| formula | case | functional | remark | Hf 4f7/2 binding energy shift relative to Hf bonded to 4 Cl in gas-phase HfCl$_4$ [eV] |
|---|---|---|---|---|
| a-HfO$_2$ functionalized with OH at 6.7 groups/nm² | Hf atom (in Cl3Hf; bonded to 3 Cl, and to 2 O of the surface) of the adsorbed product of the step O-H* + HfCl4 → O-HfCl3* + HCl, adsorbed at an areal density of 0.84/nm² | PBEsol ΔSCF on r2SCAN+rVV10 geometries | not checked against measurements; one small patch, and a learned potential made the glass; the product may have lower forms; less sure for a transition metal in a compound | -3.06 |